Simulation summary

Li3TaS4 [P21/m], no spin by r²SCAN => heat of formation -1.28 eV per atom
SrIr$_{2}$ZnIn$_{2}$ [P6/mmm] by r²SCAN => heat of formation -0.33 eV per atom
Rb$_{3}$LaI$_{2}$Br$_{4}$ [R$\bar{3}$m] by HSEsol => heat of formation -1.91 eV per atom
LaMnNi$_{4}$ [P6$_{2}$22] by r²SCAN => heat of formation -0.24 eV per atom [experiment: LaMnNi4 (P6/mmm): formation enthalpy -32 kcal/mol (298 K, aluminum solution calorimetry)]
YCuSiSe$_{4}$ [I$\bar{4}$] by r2SCAN+rVV10 => heat of formation -0.96 eV per atom
MgTi$_{2}$Cu$_{2}$P$_{4}$ [P$\bar{3}$m1] by r²SCAN => heat of formation -0.76 eV per atom
MnFe2Al5 [I4/mmm] by r²SCAN => heat of formation -0.21 eV per atom
CaLu2O2F4 [P-1] by HSE => heat of formation -3.86 eV per atom
FePtO$_{4}$ [P2/c] by r²SCAN => heat of formation -0.98 eV per atom
TiCrB$_{8}$ [Pmmm] by r²SCAN => heat of formation -0.22 eV per atom
K2NbO3F [I4mm] by r²SCAN => heat of formation -2.83 eV per atom
K$_{2}$HgBr$_{4}$ [P2$_{1}$] by r2SCAN+rVV10 => heat of formation -1.36 eV per atom [experiment: K2HgBr4 (phase not stated): formation enthalpy -963.6 kJ/mol, or -1.427 eV/atom]
LuAgMo$_{2}$O$_{8}$ [I$\bar{4}$] by r2SCANh => heat of formation -2.29 eV per atom
Co2Fe3O6 [C2/m] by r²SCAN => heat of formation -1.35 eV per atom
LiIn$_{3}$W$_{5}$O$_{20}$ [Pc] by r²SCAN => heat of formation -2.22 eV per atom
RbYbF3 [Pm-3m] by GGA-PBE => heat of formation -3.27 eV per atom
Y$_{2}$Bi [I4/mmm], nonmagnetic calculation by r²SCAN => heat of formation -0.72 eV per atom
Rb2NaMoF6 [P4/mmm] by r2SCAN+U => heat of formation -2.96 eV per atom
Fr$_{2}$HfCl$_{6}$ [P$\bar{3}$1m] by HSEsol => heat of formation -2.08 eV per atom
Mg2PCl [I-42d] by r2SCAN+rVV10 => heat of formation -1.14 eV per atom
Th$_{5}$Sn$_{4}$ [P6$_{3}$/mcm] by r²SCAN => heat of formation -0.67 eV per atom
YP$_{3}$O$_{9}$ [Cc] by r2SCAN0 => heat of formation -2.80 eV per atom
triclinic ordered PdI₂.₅Br₀.₅ [P-1, triclinic] by r2SCAN+rVV10 => heat of formation -0.21 eV per atom
K$_{2}$PdBr$_{6}$ [Fm$\bar{3}$m] by r²SCAN => heat of formation -1.11 eV per atom
KC$_{4}$N$_{3}$ [R3m] by r2SCAN+rVV10 => heat of formation -0.09 eV per atom
YCu$_{2}$ [Fmmm], nonmagnetic calculation by r²SCAN => heat of formation -0.24 eV per atom
CsAgBr$_{2}$ [Cmcm] by optB86b-vdW => heat of formation -1.11 eV per atom
Cs4CuO3 [Immm] by r2SCAN+rVV10 => heat of formation -1.07 eV per atom
Mg$_{2}$Ta$_{2}$Ru$_{3}$Pt [P4$_{2}$/mcm] by GGA-PBE => heat of formation -0.49 eV per atom
NaRhO$_{2}$ [Fd$\bar{3}$m] by r²SCAN => heat of formation -1.35 eV per atom
CsGaTe$_{2}$ [C2/c] by GGA-PBE => heat of formation -0.74 eV per atom
BaCdCl$_{4}$ [I4$_{1}$/a] by r2SCAN+rVV10 => heat of formation -2.20 eV per atom